First-principles data

[DFT-PBEsol] ScInN2 [R-3m], Ti dopant on an In site, +1.6% (0001) biaxial strain ({111} of the parent cubic lattice), 14.3% Ti-doped (remark: doubtful): cell spin magnetic moment = 0.380 μB, maximum local spin moment = 0.169 μB
[HSE06+D3(BJ)] HZn2AsO5 [P-1], Si substituting for As, 1 in 4 (remark: doubtful): cell spin magnetic moment = 1 μB
[PBE+D3] Zn2SSe [R3m], neutral missing Zn atom (next to 3 S and 1 Se), 28-atom supercell: cell spin magnetic moment = 0.038 μB, maximum local spin moment = 0.009 μB
[DFT-PBEsol] cotunnite (PbCl2), Sb dopant on a Pb site, doped with 25% antimony (remark: doubtful): cell spin magnetic moment = 0.200 μB, maximum local spin moment = 0.070 μB
[DFT (LDA)] Mg3S2Te [P3m1], Sb dopant on a Mg site (next to 1 S and 3 Te), sublattice concentration 1/12 (remark: doubtful: the moment doesn't fit the electron count, so bands are partly filled on this k-mesh): cell spin magnetic moment = 0.667 μB, maximum local spin moment = 0.446 μB
[DFT (r2SCAN)] Mo4SSe3Te4 [P3m1], neutral Mo-on-Se antisite (site 3 of 3), 48-atom supercell: cell spin magnetic moment = 2 μB, maximum local spin moment = 1.437 μB
[DFT (r2SCAN)] HfZrTi2Se8 [Pmm2], In dopant on a Ti site (site 1 of 2), sublattice concentration 1/4 (remark: doubtful): cell spin magnetic moment = 0.109 μB, maximum local spin moment = 0.025 μB
[DFT (r2SCAN)] ZrTiO4 [C2/m], vanadium dopant on a Ti site, sublattice concentration 1/6: cell spin magnetic moment = 1 μB
[DFT-PBE] calcite-type ZnCO3, neutral missing Zn atom, 40-atom supercell: cell spin magnetic moment = 1.908 μB, maximum local spin moment = 0.074 μB
[DFT (r2SCAN)] Cu2O [P42/nnm], Mn dopant on a Cu site, -1.5% biaxial strain in the (001) plane, 1/16 doping: cell spin magnetic moment = 4.032 μB, maximum local spin moment = 3.361 μB
[DFT-PBEsol] Suzuki phase Na6MnCl8, neutral missing Cl atom (5-fold site), 30-atom supercell: cell spin magnetic moment = 9 μB, maximum local spin moment = 4.322 μB
[BLYP] YSc2Al2N5 [R3m], neutral missing Sc atom (site 2 of 2), 40-atom supercell (remark: doubtful: the moment doesn't fit the electron count, so bands are partly filled on this k-mesh): cell spin magnetic moment = 1.185 μB, maximum local spin moment = 0.140 μB
[mBJ] Ge3N4 [I-43d], neutral missing N atom, 28-atom supercell: cell spin magnetic moment = 1 μB, maximum local spin moment = 0.140 μB
[PBE+D3(BJ)] Cs2ClBr [P4/mmm], Te dopant on a Br site, +1.2% biaxial strain in the (001) plane, 1/8 doping: cell spin magnetic moment = 1 μB, maximum local spin moment = 0.407 μB
[DFT-PBE] delafossite CuInO2 [R-3m], Ti dopant on an In site, sublattice concentration 1/7 (remark: doubtful): cell spin magnetic moment = 0.332 μB, maximum local spin moment = 0.173 μB
[DFT-PBE] CaLa2SnO6 [R-3], Sb dopant on a Sn site, sublattice concentration 1/4: cell spin magnetic moment = 0.936 μB, maximum local spin moment = 0.234 μB
[DFT-PBEsol] zinc-blende BeSe [F-43m], neutral Li interstitial, 32-atom cell (remark: doubtful): cell spin magnetic moment = 0.395 μB, maximum local spin moment = 0.007 μB
[hybrid DFT (HSE06)] Ba2ZrSnO6 [P4/mmm], N dopant on an O site (next to 2 Sn), doped with 16.7% nitrogen: cell spin magnetic moment = 1 μB, maximum local spin moment = 0.642 μB
[r2SCAN+rVV10] InGa3N4 [Pc], C substituting for N (site 4 of 4), 12.5% C (remark: doubtful: the moment doesn't fit the electron count, so bands are partly filled on this k-mesh): cell spin magnetic moment = 0.839 μB, maximum local spin moment = 0.215 μB
[DFT-PBE] naquite (FeSi), As dopant on a Si site, sublattice concentration 1/16: cell spin magnetic moment = 1 μB, maximum local spin moment = 0.123 μB
[PBE+D3] wurtzite AlN, C dopant on a N site, doped with 6.25% carbon: cell spin magnetic moment = 1 μB, maximum local spin moment = 0.515 μB
[DFT (LDA)] BiTeCl [P63mc], Sb dopant on a Te site, ε_biaxial = +4.5%, strain plane (0001) in the ordered-cell basis, Sb doping level 12.5% (remark: doubtful): cell spin magnetic moment = 0.215 μB, maximum local spin moment = 0.046 μB
[DFT-PBEsol] Ga4Al4P7As [P3m1], Ge dopant on a P site (site 3 of 7), doped with 14.3% germanium (remark: doubtful): cell spin magnetic moment = 0.331 μB, maximum local spin moment = 0.113 μB
[vdW-DF] Al3Ta3N8 [Pm], neutral missing N atom (site 8 of 8), 42-atom supercell: cell spin magnetic moment = 0.957 μB, maximum local spin moment = 0.196 μB